1. free-standing Hf0.5Zr0.5O2 slab (parent phase: monoclinic P21/c, orientation: (001), cation layers: 8), Hf and Zr in alternate planes, in-plane lattice relaxed, with areas as cut, bare: one-shot HSE06 on r²SCAN+rVV10 orbitals and geometries (remark: not checked against measurements) surface formation energy (mean of both faces) 1.38 J m⁻², energy measured from that of the bulk P21/c monoclinic structure 286.9 meV per cation, E(parent bulk) − E(monoclinic P21/c bulk) 0.1 meV per cation